First-principles data

- V5Ru (P4/mmm): r2SCAN DOS within ~0.2 eV of E_F 0.907 states/eV per atom
- NbAu2 (P6/mmm), +1% (0001) biaxial strain: WC DOS within ~0.2 eV of E_F 0.333 states/eV per atom
- PtCo3B2 (Fmm2), using the NiCo3B2 cell parameters: r2SCAN DOS within ~0.2 eV of E_F 0.614 states/eV per atom, spin polarisation near the Fermi level -43.49 %, highest spin moment of any atom 1.292 Bohr magnetons
- Rb2SnH5F (I4mm): PET-MAD-S 1.6 (machine-learned potential) ΔE_f -0.5 eV atom⁻¹
- FeCuSi (P6_3/mmc): PBEsol (remark: not the ground state) c13 94.80 GPa, c33 384.2 GPa, c44 59.03 GPa, highest spin moment of any atom 1.305 Bohr magnetons, VRH Poisson's ratio 0.352, v_L (polycrystal) 6.135 km/s
- Sc2HfN3 (P-3m1): r2SCAN lattice constant a 3.187 Å, cell length c 7.816 Å, density 7.499 g/cm^3, ⟨d_NN⟩ 2.234 Å
- Y8Te3Se (Amm2): PBEsol ΔE_f -0.9 eV atom⁻¹
- Na2MnSnO4 (P2/m), spins ferromagnetic: HSE06 magnetization M 0.6 Bohr magnetons per atom
- Ge2SiN4 (I-42d): GW (G0W0 from r2SCAN) strong-absorption onset (α = 10 μm⁻¹) 6.062 eV, optical reflectivity at a wavelength of 589 nm 12.83 %, index of refraction at 589 nm 2.116, imaginary refractive index (589 nm) 0.000, index of refraction at 193 nm 2.580, imaginary refractive index (193 nm) 0.209
- Nb2Sn (I4/mmm): PET-MAD-S 1.6 (machine-learned potential) K_0 147 GPa
- Cs3AgH4 (Imm2): N12-SX (remark: doubtful) hole effective mass (harmonic mean over directions) 1.188 m_0
- FeCo2Ni (I-4m2), -0.8% (001) biaxial strain: HSE06 magnetization M 1.9 Bohr magnetons per atom
- CGeSi3 (C2/m), under 4 GPa: PBEsol calculated E_g 0.0 eV
- Hf3Zr3N2 (R32), under 3 GPa: r2SCAN lattice constant a 5.570 Å, cell length c 15.55 Å, density 9.985 g/cm^3, ⟨d_NN⟩ 2.230 Å, smallest first-neighbour distance of hafnium 2.209 Å, distance from hafnium to the furthest atom in its first coordination sphere 2.209 Å
- Cr2S3Se (P3m1): PET-OMat-S+D3(BJ) (machine-learned potential) lowest ω_opt(Γ) (< 0 if imaginary) 38.11 cm⁻¹
- Ba2MgSe2F2 (P-4m2), using the Ba2CdSe2F2 cell parameters: r2SCAN K_0 45 GPa
- ruthenium tetraoxide (C2/c): GW (G0W0 from r2SCAN) calculated E_g 5.6 eV
- In7As4Sb3 (R3): LDA ΔE_f -0.2 eV atom⁻¹
- Nb4Zn (Fmmm): BEEF-vdW calculated E_g 0.0 eV
- Zr2Pt2GaBi (I-42d), +2% biaxial strain in (110), no Poisson relaxation: r2SCAN+D3(BJ)-ATM electron effective mass 0.83 m_0
- NbRu4Co3 (Cmm2), under 1.5 GPa: TASK magnetization M 0.6 Bohr magnetons per atom
- SrMgAg2In2 (P-3m1), +1% (0001) biaxial strain: WC calculated E_g 0.0 eV
- Hf4Ru5Li (P4/mmm): r2SCAN G_VRH 74.23 GPa, aggregate Young's modulus Y (VRH) 195.2 GPa, c11 345.2 GPa, c12 106.6 GPa, c13 95.68 GPa, c33 302.4 GPa
- Al4Te4BrClI2 (P1): PBEsol+D3(BJ) (remark: doubtful: it includes the strain energy of another functional's geometry) ΔE_f -0.8 eV atom⁻¹
- Zr3TiSb2As2 (P-3m1), P3m1 chemical order, 5% hetero-pairs: MS0 (remark: doubtful: it includes the strain energy of another functional's geometry) relative energy taking the P3m1 atomic ordering with 20% unlike-species pairs as zero 2.461 meV atom⁻¹
- TiSnTaS6 (P3m1): N12 DOS within ~0.2 eV of E_F 0.320 states/eV per atom
- AlN (F-43m): HSE06+BSE index of refraction n at a wavelength of 589 nm accounting for electron-hole attraction 2.270; vs observed: AlN (P63mc): refractive index 2.15 (infrared)
- Mn3Co4Ni5 (Pmm2): LDA (remark: doubtful: it includes the strain energy of another functional's geometry) ΔE_f 0.0 eV atom⁻¹
- Pt5PbP (P4/mmm): WC (remark: doubtful: it includes the strain energy of another functional's geometry) ΔE_f -0.2 eV atom⁻¹
- Mn2NiGaN (P4/mmm): PBEsol volume 11 Å³ per atom
- Fe3AlN4 (R3m): MACE-MPA-0 (machine-learned potential) G_VRH 47.75 GPa, aggregate Young's modulus Y (VRH) 126.0 GPa, c11 224.3 GPa, c12 115.8 GPa, c13 58.02 GPa, c33 166.4 GPa
- Rh7Ag (Fm-3m): HSE06 ΔE_f 0.2 eV atom⁻¹